CaGeB2O6 (space group R-3), valence-band holes by r2SCAN + SOC → absolute Seebeck coefficient S(T = 600 K) at doping level N = 1e+18 cm⁻³ 869 uV/K, absolute Seebeck coefficient S(T = 600 K) at doping level N = 1e+19 cm⁻³ 671 uV/K, absolute Seebeck coefficient S(T = 600 K) at doping level N = 1e+20 cm⁻³ 472 uV/K, absolute Seebeck coefficient S(T = 600 K) at doping level N = 1e+21 cm⁻³ 276 uV/K
clinopyroxene ZnCaGe2O6, n-type carriers by r2SCAN + SOC → absolute Seebeck coefficient S(T = 600 K) at doping level N = 1e+18 cm⁻³ -452 uV/K, absolute Seebeck coefficient S(T = 600 K) at doping level N = 1e+19 cm⁻³ -258 uV/K, absolute Seebeck coefficient S(T = 600 K) at doping level N = 1e+20 cm⁻³ -96 uV/K
CaGe3S4 (space group Cmcm), n-type carriers by r2SCAN + SOC (remark: The undoped crystal's own electrons and holes change the coefficient by 10 μV/K or more up to 10¹⁸ per cm³ at 900 K, and the second set's often at heavier doping and lower temperature too. Those values hang on the gap, and on giving electrons and holes the same relaxation time. r2SCAN usually makes a gap too narrow. HSE06 gives these bands a gap of 1.10 eV) → absolute Seebeck coefficient S(T = 600 K) at doping level N = 1e+18 cm⁻³ -547 uV/K, absolute Seebeck coefficient S(T = 600 K) at doping level N = 1e+19 cm⁻³ -354 uV/K, absolute Seebeck coefficient S(T = 600 K) at doping level N = 1e+20 cm⁻³ -197 uV/K, absolute Seebeck coefficient S(T = 600 K) at doping level N = 1e+21 cm⁻³ -101 uV/K
K3SiF7 (space group P4/mbm), n-type carriers by HSE06 + SOC → absolute Seebeck coefficient S(T = 600 K) at doping level N = 1e+18 cm⁻³ -505 uV/K, absolute Seebeck coefficient S(T = 600 K) at doping level N = 1e+19 cm⁻³ -309 uV/K, absolute Seebeck coefficient S(T = 600 K) at doping level N = 1e+20 cm⁻³ -132 uV/K
SnAgSbS4 (space group Imma), valence-band holes by r2SCAN + SOC (remark: The undoped crystal's own electrons and holes change the coefficient by 10 μV/K or more up to 10²⁰ per cm³ at 300 K, up to 10²⁰ at 600 K and up to 10²¹ at 900 K, and the second set's often at heavier doping and lower temperature too. Those values, of which some even have their sign reversed, hang on the gap, and on giving electrons and holes the same relaxation time. r2SCAN usually makes a gap too narrow. HSE06 gives these bands a gap of 0.43 eV) → absolute Seebeck coefficient S(T = 600 K) at doping level N = 1e+18 cm⁻³ -59 uV/K, absolute Seebeck coefficient S(T = 600 K) at doping level N = 1e+19 cm⁻³ -44 uV/K, absolute Seebeck coefficient S(T = 600 K) at doping level N = 1e+20 cm⁻³ 110 uV/K, absolute Seebeck coefficient S(T = 600 K) at doping level N = 1e+21 cm⁻³ 146 uV/K
CuLa4LiO8 (space group Cmmm), n-type carriers by HSE06 + SOC → absolute Seebeck coefficient S(T = 600 K) at doping level N = 1e+18 cm⁻³ -726 uV/K, absolute Seebeck coefficient S(T = 600 K) at doping level N = 1e+19 cm⁻³ -527 uV/K, absolute Seebeck coefficient S(T = 600 K) at doping level N = 1e+20 cm⁻³ -329 uV/K, absolute Seebeck coefficient S(T = 600 K) at doping level N = 1e+21 cm⁻³ -133 uV/K
Y2O4 (space group C2/m), n-type carriers by HSE06 + SOC → absolute Seebeck coefficient S(T = 600 K) at doping level N = 1e+18 cm⁻³ -728 uV/K, absolute Seebeck coefficient S(T = 600 K) at doping level N = 1e+19 cm⁻³ -530 uV/K, absolute Seebeck coefficient S(T = 600 K) at doping level N = 1e+20 cm⁻³ -334 uV/K, absolute Seebeck coefficient S(T = 600 K) at doping level N = 1e+21 cm⁻³ -150 uV/K
Ag6GeO8S (space group I4_1/amd), valence-band holes by r2SCAN + SOC (remark: The undoped crystal's own electrons and holes change the coefficient by 10 μV/K or more up to 10²⁰ per cm³ at 300 K, up to 10²⁰ at 600 K and up to 10²¹ at 900 K, and the second set's often at heavier doping and lower temperature too. Those values, of which some even have their sign reversed, hang on the gap, and on giving electrons and holes the same relaxation time. r2SCAN usually makes a gap too narrow. HSE06 gives these bands a gap of 0.78 eV) → absolute Seebeck coefficient S(T = 600 K) at doping level N = 1e+18 cm⁻³ -56 uV/K, absolute Seebeck coefficient S(T = 600 K) at doping level N = 1e+19 cm⁻³ -47 uV/K, absolute Seebeck coefficient S(T = 600 K) at doping level N = 1e+20 cm⁻³ 46 uV/K, absolute Seebeck coefficient S(T = 600 K) at doping level N = 1e+21 cm⁻³ 62 uV/K
Al2ZnSe3S (space group P1), valence-band holes by r2SCAN + SOC → absolute Seebeck coefficient S(T = 600 K) at doping level N = 1e+18 cm⁻³ 749 uV/K, absolute Seebeck coefficient S(T = 600 K) at doping level N = 1e+19 cm⁻³ 551 uV/K, absolute Seebeck coefficient S(T = 600 K) at doping level N = 1e+20 cm⁻³ 355 uV/K, absolute Seebeck coefficient S(T = 600 K) at doping level N = 1e+21 cm⁻³ 169 uV/K
Ta2La2O7F2 (space group C2/m), n-type carriers by HSE06 + SOC → absolute Seebeck coefficient S(T = 600 K) at doping level N = 1e+18 cm⁻³ -739 uV/K, absolute Seebeck coefficient S(T = 600 K) at doping level N = 1e+19 cm⁻³ -540 uV/K, absolute Seebeck coefficient S(T = 600 K) at doping level N = 1e+20 cm⁻³ -343 uV/K, absolute Seebeck coefficient S(T = 600 K) at doping level N = 1e+21 cm⁻³ -143 uV/K
Ba4O3 (space group P-43m), n-type carriers by r2SCAN + SOC (remark: The undoped crystal's own electrons and holes change the coefficient by 10 μV/K or more up to 10¹⁸ per cm³ at 300 K, up to 10¹⁹ at 600 K and up to 10²⁰ at 900 K, and the second set's often at heavier doping and lower temperature too. Those values hang on the gap, and on giving electrons and holes the same relaxation time. r2SCAN usually makes a gap too narrow. HSE06 gives these bands a gap of 0.46 eV) → absolute Seebeck coefficient S(T = 600 K) at doping level N = 1e+18 cm⁻³ -94 uV/K, absolute Seebeck coefficient S(T = 600 K) at doping level N = 1e+19 cm⁻³ -261 uV/K, absolute Seebeck coefficient S(T = 600 K) at doping level N = 1e+20 cm⁻³ -250 uV/K, absolute Seebeck coefficient S(T = 600 K) at doping level N = 1e+21 cm⁻³ -78 uV/K
gold(III) phosphate (space group C2/c), n-type carriers by HSE06 + SOC → absolute Seebeck coefficient S(T = 600 K) at doping level N = 1e+18 cm⁻³ -768 uV/K, absolute Seebeck coefficient S(T = 600 K) at doping level N = 1e+19 cm⁻³ -570 uV/K, absolute Seebeck coefficient S(T = 600 K) at doping level N = 1e+20 cm⁻³ -372 uV/K, absolute Seebeck coefficient S(T = 600 K) at doping level N = 1e+21 cm⁻³ -180 uV/K